Crystal & Theory & Remark & Result \\
\hline
the gas-phase protolysis WCl6 + CH3OH → W(CH3O)Cl5 + HCl & ωB97M-V//ωB97X-D3(BJ) & this method missed its lab check on transition metals' reaction enthalpies & reaction enthalpy at 298 K -68.1 kJ/mol; Gibbs energy of reaction at 100 °C and 1 bar -68.4 kJ/mol; Gibbs energy of reaction at 200 °C and 1 bar -68.5 kJ/mol; Gibbs energy of reaction at 300 °C and 1 bar -68.7 kJ/mol; Gibbs energy of reaction at 400 °C and 1 bar -69.1 kJ/mol \\
gas-phase reaction TiBr4 + SiH4 → TiHBr3 + SiH3Br & ωB97M-V//PBE0-D3(BJ) & not checked against measurements & reaction enthalpy at 298 K 80.8 kJ/mol; Gibbs energy of reaction at 298 K and 1 bar 70 kJ/mol; Gibbs energy of reaction at 500 K and 1 bar 62 kJ/mol; Gibbs energy of reaction at 700 K and 1 bar 53 kJ/mol \\